Compound, Functional, Remark, Result
a-Fe₀.₇₅P₀.₂₅, r²SCAN, a learned potential made the glass, harmonic vibrational heat capacity per unit mass at 500 K 0.483 kJ/(kg K); harmonic vibrational heat capacity per unit mass at 600 K 0.488 kJ/(kg K)
non-crystalline Hf₀.₄Zr₀.₄Ba₀.₂O₁.₈, r2SCAN+rVV10, a learned potential made the glass, harmonic vibrational heat capacity per unit mass at 100 K 0.147 kJ/(kg K); harmonic vibrational heat capacity per unit mass at 150 K 0.215 kJ/(kg K); harmonic vibrational heat capacity per unit mass at 200 K 0.267 kJ/(kg K); harmonic vibrational heat capacity per unit mass at 250 K 0.304 kJ/(kg K); harmonic vibrational heat capacity per unit mass at 300 K 0.332 kJ/(kg K); harmonic vibrational heat capacity per unit mass at 400 K 0.366 kJ/(kg K)
non-crystalline Si₀.₆₁Al₀.₃Ge₀.₀₉O₁.₈₅, r2SCAN+rVV10, a learned potential made the glass, harmonic vibrational heat capacity per unit mass at 100 K 0.253 kJ/(kg K); harmonic vibrational heat capacity per unit mass at 150 K 0.400 kJ/(kg K); harmonic vibrational heat capacity per unit mass at 200 K 0.524 kJ/(kg K); harmonic vibrational heat capacity per unit mass at 250 K 0.627 kJ/(kg K); harmonic vibrational heat capacity per unit mass at 300 K 0.712 kJ/(kg K); harmonic vibrational heat capacity per unit mass at 400 K 0.840 kJ/(kg K)
non-crystalline Si₀.₆₂Ca₀.₂₉Zr₀.₀₉O₁.₇₁, r2SCAN+rVV10, a learned potential made the glass, harmonic vibrational heat capacity per unit mass at 100 K 0.267 kJ/(kg K); harmonic vibrational heat capacity per unit mass at 150 K 0.410 kJ/(kg K); harmonic vibrational heat capacity per unit mass at 200 K 0.522 kJ/(kg K); harmonic vibrational heat capacity per unit mass at 250 K 0.612 kJ/(kg K); harmonic vibrational heat capacity per unit mass at 300 K 0.685 kJ/(kg K); harmonic vibrational heat capacity per unit mass at 400 K 0.791 kJ/(kg K)
non-crystalline Sn₀.₆₄Zn₀.₂₅Ge₀.₁₁O₁.₇₅, r2SCAN+rVV10, a learned potential made the glass, harmonic vibrational heat capacity per unit mass at 100 K 0.171 kJ/(kg K); harmonic vibrational heat capacity per unit mass at 150 K 0.254 kJ/(kg K); harmonic vibrational heat capacity per unit mass at 200 K 0.319 kJ/(kg K); harmonic vibrational heat capacity per unit mass at 250 K 0.368 kJ/(kg K); harmonic vibrational heat capacity per unit mass at 300 K 0.404 kJ/(kg K); harmonic vibrational heat capacity per unit mass at 400 K 0.450 kJ/(kg K)
amorphous Ta87Ti13 oxide, r2SCAN+rVV10, a learned potential made the glass, harmonic vibrational heat capacity per unit mass at 100 K 0.132 kJ/(kg K); harmonic vibrational heat capacity per unit mass at 150 K 0.195 kJ/(kg K); harmonic vibrational heat capacity per unit mass at 200 K 0.245 kJ/(kg K); harmonic vibrational heat capacity per unit mass at 250 K 0.282 kJ/(kg K); harmonic vibrational heat capacity per unit mass at 300 K 0.311 kJ/(kg K); harmonic vibrational heat capacity per unit mass at 400 K 0.349 kJ/(kg K)
non-crystalline Si (ρ = 2.262 g/cm³), r2SCAN+rVV10, a learned potential made the glass, harmonic vibrational heat capacity per unit mass at 100 K 0.295 kJ/(kg K); harmonic vibrational heat capacity per unit mass at 150 K 0.463 kJ/(kg K); harmonic vibrational heat capacity per unit mass at 200 K 0.585 kJ/(kg K); harmonic vibrational heat capacity per unit mass at 250 K 0.668 kJ/(kg K); harmonic vibrational heat capacity per unit mass at 300 K 0.723 kJ/(kg K); harmonic vibrational heat capacity per unit mass at 400 K 0.787 kJ/(kg K)
amorphous Nb45Hf44Ta11 oxide, r2SCAN+rVV10, a learned potential made the glass, harmonic vibrational heat capacity per unit mass at 100 K 0.142 kJ/(kg K); harmonic vibrational heat capacity per unit mass at 150 K 0.213 kJ/(kg K); harmonic vibrational heat capacity per unit mass at 200 K 0.269 kJ/(kg K); harmonic vibrational heat capacity per unit mass at 250 K 0.312 kJ/(kg K); harmonic vibrational heat capacity per unit mass at 300 K 0.343 kJ/(kg K); harmonic vibrational heat capacity per unit mass at 400 K 0.385 kJ/(kg K)
a-Co₈₁Hf₁₀Ta₉, r²SCAN, a learned potential made the glass; some cells are partly ordered, harmonic vibrational heat capacity per unit mass at 100 K 0.181 kJ/(kg K); harmonic vibrational heat capacity per unit mass at 150 K 0.235 kJ/(kg K); harmonic vibrational heat capacity per unit mass at 200 K 0.261 kJ/(kg K); harmonic vibrational heat capacity per unit mass at 250 K 0.276 kJ/(kg K); harmonic vibrational heat capacity per unit mass at 300 K 0.284 kJ/(kg K); harmonic vibrational heat capacity per unit mass at 400 K 0.293 kJ/(kg K)
non-crystalline Si₀.₆₅N₀.₃₅ (ρ = 2.403 g/cm³), r2SCAN+rVV10, a learned potential made the glass, harmonic vibrational heat capacity per unit mass at 100 K 0.230 kJ/(kg K); harmonic vibrational heat capacity per unit mass at 150 K 0.397 kJ/(kg K); harmonic vibrational heat capacity per unit mass at 200 K 0.534 kJ/(kg K); harmonic vibrational heat capacity per unit mass at 250 K 0.641 kJ/(kg K); harmonic vibrational heat capacity per unit mass at 300 K 0.724 kJ/(kg K); harmonic vibrational heat capacity per unit mass at 400 K 0.839 kJ/(kg K)
a-B₁₄Co₁₆Fe₁₇Ni₅₃, r²SCAN, a learned potential made the glass; some cells are partly ordered, harmonic vibrational heat capacity per unit mass at 100 K 0.237 kJ/(kg K); harmonic vibrational heat capacity per unit mass at 150 K 0.326 kJ/(kg K); harmonic vibrational heat capacity per unit mass at 200 K 0.376 kJ/(kg K); harmonic vibrational heat capacity per unit mass at 250 K 0.407 kJ/(kg K); harmonic vibrational heat capacity per unit mass at 300 K 0.427 kJ/(kg K); harmonic vibrational heat capacity per unit mass at 400 K 0.449 kJ/(kg K)
non-crystalline As₃₈Ge₃₂Te₃₀, r2SCAN+rVV10, a learned potential made the glass, harmonic vibrational heat capacity per unit mass at 500 K 0.273 kJ/(kg K); harmonic vibrational heat capacity per unit mass at 600 K 0.274 kJ/(kg K)